Calculations on the reaction H2* → 2 H* on Ir(211) precovered with 1.8 CH2CHCH2 per nm² (1.09 nm² cell) with rev-vdW-DF2 (remark: this method missed its lab check on clean surfaces' barriers; the saddle is mainly another motion than the bond's breaking) yield an E$_{TS}$ − E(separately adsorbed products) of 1.62 eV and an E$_{TS}$ − E(gas-phase reactant) of 0.12 eV.
Calculations on an H atom (neighbours Ga at 1.68 Å (which has 3 O), Ga at 1.79 Å (3 O); nearest O at 2.64 and 2.69 Å) at an O vacancy holding one H (charge +1; as H on metal; the missing O was bonded to 2 In and 2 Ga; nearest metals Ga at 1.8 Å, Ga at 2.1 Å, In at 2.5 Å, In at 2.6 Å and In at 3.6 Å) in amorphous In-Ga-Zn oxide (In:Ga:Zn = 3:2:1) with HSE06 on r²SCAN geometries (remark: such values missed their lab check, which had only other elements; a learned potential made the glass) yield a ²H quadrupole coupling C_Q (eQV_zz/h) of 0.053 MHz and a η$_Q$ of 0.69.
Calculations on the reaction ZrCl4(g) + 13/6 [AlCl3]2(g) + 13/2 H2(g) → ZrAl3(s) + 4/3 AlCl3(g) + 13 HCl(g) with RPBE//rev-vdW-DF2 (remark: this method missed its lab check, putting depositions too far uphill) yield a ΔE$_{elec}$ of reaction of 14.24 eV, a Gibbs reaction energy at 200 °C, all gases at 1 bar each of 10.90 eV, a Gibbs reaction energy at 300 °C, all gases at 1 bar each of 10.22 eV and a Gibbs reaction energy at 400 °C, all gases at 1 bar each of 9.55 eV.
With r²SCAN+rVV10, we obtain for W_5 on clean C54 TiSi$_2$(001) (unreacted adsorbed state) (remark: this method missed its lab check; rests on an intact structure that is metastable against reacting with the surface; the thin slab distorts; the surface is metastable, as it has a lower form) a flat-lying to heaped or upright conversion energy of -0.35 eV.